Computed values

Crystal  Space group  System  Functional  Change of the cell's net moment with one He atom added [μB]
Hf2Ta4Rh5Ir2Sb7  C2  interstitial He  MS2  0.00
Hf(CN2)2  C2/c  interstitial He  r²SCAN  0.00
tetragonal TiPtAl5  P4/mmm, #123  helium interstitial defect  r²SCAN  0.00
Ba4PdIn2O8  I4/mmm  interstitial He  r²SCAN  0.00
tetragonal Ti3Ge  I-4, #82  helium interstitial defect  r²SCAN  0.00
tetragonal Zr4CN  I4_1md, #109  helium interstitial defect  r²SCAN  0.00
Sr2Zr5N8  Cm  interstitial He  r²SCAN  0.00
trigonal Lu6Ta3C8  P-31m, #162  helium interstitial defect  r²SCAN  -0.91
hexagonal LuNb3O6  P6_3/mcm, #193  helium interstitial defect  r²SCAN  0.00
Nb3Al3C  Fd-3m  interstitial He  r²SCAN  0.00
orthorhombic Zr2Ti6N8Te  Cmmm, #65  helium interstitial defect  r²SCAN  0.00
Y5Ni10Cu2  Imm2  interstitial He  r²SCAN  0.00
Ti8C2N  C2/m  interstitial He  r²SCAN  0.00
KZr2Ir2Pt2AlAs2  R-3m  interstitial He  r²SCAN  0.00
La2Hf2O7 pyrochlore  -  helium interstitial defect  r²SCAN  0.00
monoclinic Sc4Zr2Nb4GeC8  P2/m, #10  helium interstitial defect  r²SCAN  0.85
triclinic BaNi2Pt6HgSi8  P1, #1  helium interstitial defect  PBEsol  0.00
orthorhombic NaZrTi4NbSi10As2  Amm2, #38  helium interstitial defect  PBEsol  0.00
tetragonal ScTc4As2  P4_2/mnm, #136  helium interstitial defect  r²SCAN  0.00
trigonal Mg2Hf4N  P-3m1, #164  helium interstitial defect  r²SCAN  0.00
Y2AlN  Cmcm  interstitial He  r²SCAN  -1.21
orthorhombic Hf2(CN2)N2  Immm, #71  helium interstitial defect  r²SCAN  0.00
Zr3Pt4As4  P-43m  interstitial He  r²SCAN  0.00
cubic Ti4Ru7As6  Im-3m, #229  helium interstitial defect  revTPSS  0.00
rhombohedral Sc2HfN  R-3m, #166  helium interstitial defect  r²SCAN  1.17
trigonal HfAl4C4  P-3m1, #164  helium interstitial defect  r²SCAN  0.00
rhombohedral Y6Hf7P14  R-3, #148  helium interstitial defect  r²SCAN  0.00
Ta6Ir5Pt2Sn4Sb3  C2  interstitial He  r²SCAN  0.00
orthorhombic NaPd3Si2  Imm2, #44  helium interstitial defect  r²SCAN  0.00
hexagonal Ra2BaSrRu2O9  P6_3/mmc, #194  helium interstitial defect  r²SCAN  0.00
rhombohedral Pd3Al4  R-3m, #166  helium interstitial defect  r²SCAN  0.00